Calculated properties

At the r²SCAN level, an O atom (bonded to 3 Ga; 3.74 Å from the defect) at interstitial H (charge -1; as a hydroxyl; nearest metals Ga at 2.4 Å, In at 2.4 Å, Zn at 2.4 Å, In at 2.7 Å and Ga at 3.4 Å) in amorphous InGaZnO4 cooled from the melt at 3 K/ps (remark: not checked against measurements; a learned potential made the glass; metals trap two of the electrons, and in HSE06 such forms are almost never as stable as charge +1; includes a lasting rearrangement of the glass; without the cell's charged background, about 0.2 eV higher per unit of positive charge; with the core hole its sign may differ) shows an initial-state ΔBE(O 1s) vs. the O mean in the defect-free film of 0.00 eV and an initial-state O 1s core-level binding energy shift relative to the same atom in the defect-free structure of -0.21 eV.